When Cr2MoO6 (chromium molybdenum oxide) (No. 136) is calculated with r²SCAN+U, the maximum spin polarization of the current over all directions is 0.0 %, the largest altermagnetic band splitting is 0.00 eV, the average altermagnetic spin splitting is 0.000 eV and the energy of the lowest non-altermagnetic order relative to the lowest altermagnetic order is -21.1 meV per magnetic atom. When PaMn2P2 (protactinium manganese phosphide) (No. 139) is calculated with r²SCAN, the net magnetic moment μ is 0.00 μB/atom. We ran r²SCAN+rVV10 on LiBiO2 (P4mm) and found that its ρ_calc is 7.34 g/cc, its formation energy ΔE_cp relative to the most competing phases is 83 meV/atom and its energy of cohesion is 4.00 eV per atom. When AgAuCl4 (silver gold chloride) (No. 14) is calculated with HSE06, the theoretical band gap E_g is 1.52 eV. When LaIrB (lanthanum iridium boride) (No. 198) is calculated with PBE, the cell volume per atom is 18.1 A^3/atom. We ran r²SCAN+U on GdSc2UO6 (gadolinium scandium uranium oxide) (No. 26) and found that its ρ_calc is 7.53 g/cc and its formation energy ΔE_cp relative to the most competing phases is 24 meV/atom. When B1 Mn1 O3 (No. 15) is calculated with r²SCAN+U, the max. atomic moment is 3.42 μB, the magnetisation μ_0M is 1.02 T and the energy gain of the FM state over the most stable alternative spin configuration is 8.5 meV per magnetic atom. When Cl1 Fe1 O1 (Pmmn) is measured, the band gap is 1.9 eV. We ran r²SCAN+rVV10 on Cl1 Fe1 O1 (No. 29) and found that its theoretical band gap E_g is 2.01 eV. We ran r²SCAN+rVV10 on LiCu3Tc2O6 (lithium copper technetium oxide) (No. 2) and found that its max. atomic moment is 1.25 μB, its magnetisation μ_0M is 0.00 T and its energy gain of the FM state over the most stable alternative spin configuration is -102 meV per magnetic atom. When C2 Cs2 O5 (No. 4) is calculated with r²SCAN, the ρ_calc is 3.75 g/cc and the energy of cohesion is 5.18 eV per atom. We ran PBE on FeSnF5 (iron tin fluoride) (No. 4) and found that its ΔE_f is -2.22 eV per atom. We ran r²SCAN on CsRh5ZnP2 (cesium rhodium zinc phosphide) (No. 123) and found that its ρ_calc is 7.62 g/cc, its energy of cohesion is 4.46 eV per atom and its DOS at the Fermi level is 0.971 per eV per atom. We ran r²SCAN+rVV10 on CaMg3I8 (P-3m1) and found that its theoretical band gap E_g is 3.68 eV. When MgTiO2 (magnesium titanium oxide) (No. 8) (without spin polarization) is calculated with r²SCANh, the theoretical band gap E_g is 0.79 eV. When W2Co3Si (tungsten cobalt silicide) (No. 194) is calculated with r²SCAN, the ρ_calc is 13.40 g/cc, the energy of cohesion is 5.97 eV per atom and the DOS at the Fermi level is 0.89 per eV per atom. Experiment gives CuNi0.5Mn1.5O4 (alloy, spinel) a saturation moment per atom of 0.45 μB (4.2 K). When Cu2NiMn3O8 (R-3m) is calculated with r²SCAN, the net magnetic moment μ is 0.50 μB/atom.